Computed values

Formula; Case; Functional; Result
LiF(100) facet; ligand transfer F* + SiCl4 → Cl* + SiFCl3, which hands Cl to a top Li atom (originally bonded to 5 F), simulation cell with a 1.18 nm² cross-section parallel to the surface; r2SCAN+rVV10; "zero-point energy change upon adsorption prior to reaction 0.01 eV; difference in zero-point vibrational energy between the separated products and the separated reactants 0.01 eV"
SiO2(101) (α-cristobalite, 4.9 single silanols/nm²); "reaction Ta-O-H* + SiH(NMe2)3 → Ta-O-SiH(NMe2)2* + HNMe2 (next cycle's ligand exchange; following O-H* + TaCl5 → O-TaCl4* + HCl and then O-TaCl4* + H2O → O-TaCl3(OH)* + HCl and then O-TaCl3(OH)* + H2O → O-TaCl2(OH)2* + HCl and then O-TaCl2(OH)2* + H2O → O-TaCl(OH)3* + HCl and then O-TaCl(OH)3* + H2O → O-Ta(OH)4* + HCl; the grafted Ta is bonded to one O and one OH of the surface), calculated in a cell of 1.63 square nanometers"; r2SCAN+rVV10; "ZPE(adsorbed pre-reaction complex) − ZPE(separated reactants) 0.03 eV; vibrational zero-point energy of the separated products relative to the separated reactants 0.03 eV"